Calculated properties

At the r2SCAN+rVV10 level, C$_{10}$H$_{9}$F$_{3}$N$_{2}$O (space group P2$_{1}$, No. 4) shows a nearest neighbours (C–O) of 1.41 Å. According to DFT (r2SCAN), Zn2KCs2F7 (space group I4/mmm, no. 139) has a nearest neighbours (Zn–F) of 1.99 Å, a nearest neighbours (K–F) of 2.85 Å and a nearest neighbours (Cs–F) of 2.95 Å.